Computed values

Task: estimate the r²SCAN result for Cu substituting for Sc at the Σ5 (310)[001] symmetric tilt grain boundary in L12 Al3Sc (substituting on the most compressed Sc site, one solute atom per 1.06 nm²) (remark: not checked against measurements).
Answer: E_seg vs. substitutional solute in bulk Al3Sc (E_seg < 0: segregation favored) -0.11 eV

Q: What does r²SCAN give for Si substituting for Al at the coincidence interface of Al3Sc(111) with N-terminated WC-type TaN(0001) (substituting on the most open Al site, one solute atom per 0.87 nm², matched at 1:4 surface cells, rotated by 0°, TaN strained by -1.6% and -1.6%) (remark: not checked against measurements; an idealized interface, with no sites tried inside the TaN)?
A: The E_seg vs. substitutional solute in bulk Al3Sc (E_seg < 0: segregation favored) is -0.12 eV.

Q: What does RPBE give for Cl substituting for Al at the coincidence interface of Al3Sc(111) with Si-terminated 3C-SiC(111) (one solute atom per 1.16 nm², matched at 4:13 surface cells, rotated by 13.9°, SiC strained by 4.1% and 4.1%) (remark: not checked against measurements; an idealized interface, with no sites tried inside the SiC)?
A: The energy of the solute at its most stable segregation site minus that on a substitutional site in bulk Al3Sc is -1.42 eV.

Q: What does r²SCAN give for titanium substituted for aluminum at the coincidence interface of Al3Sc(111) and oxygen-terminated alpha-quartz SiO2(0001) (solute occupying the most open Al site, one per 0.87 nm², surface cells matched 3:4, rotated by 30°, SiO2 strained 1.7% and 1.7%) (remark: not checked against measurements; an idealized interface, with no sites tried inside the SiO2; the partner has distorted; a lower structure may exist)?
A: The E_seg vs. substitutional solute in bulk Al3Sc (E_seg < 0: segregation favored) is 0.15 eV.